First-principles data

formula; space group; system; functional; mean outward relaxation of the nearest neighbours around the defect [angstrom]; displacement d_max of the most displaced host atom [angstrom]
AlH3; Cmcm, #63; neutral v_Al (site 1 of 2), 72-atom cell; PBEsol; -0.351; 1.838
BiPt12Mg3; P4/mmm, #123; neutral v_Mg (site 2 of 2), 32-atom cell; r2SCAN; -0.054; 0.206
NiCo2Fe5; I4/mmm, #139; neutral Ni_Co, 32-atom cell; r2SCAN; 0.011; 0.018
EuBrI; Pnma; neutral I vacancy, 24-atom cell; PBEsol; -0.025; 0.110
Ag3Cu; P4/mmm; neutral Ag vacancy (site 1 of 4), 32-atom cell; r2SCAN; -0.108; 0.162
Cu3AgBa2As4; P-4m2, #115; neutral v_As (site 1 of 3), 30-atom cell; r2SCAN; 0.176; 0.184
Ru3W3NbTa5; Pm, #6; neutral v_W (site 3 of 3), 24-atom cell; r2SCAN; -0.044; 0.046
Hg5CdSe2Te4; Cm, #8; neutral v_Te (site 1 of 4), 36-atom cell; PBEsol; -0.136; 0.920
K2ZnBr4; P21/m; neutral K vacancy (site 2 of 2), 28-atom cell; PBEsol; 0.030; 0.418
BiLaO2Te; I4mm, #107; neutral Bi_La, 25-atom cell; HSE06; -0.050; 0.058
ZnLaF5; C2/c, #15; neutral v_Zn, 28-atom cell; HSE06; 0.203; 1.099
SrZnC2N4; P21/m; neutral Sr vacancy, 32-atom cell; r2SCAN; 0.127; 0.191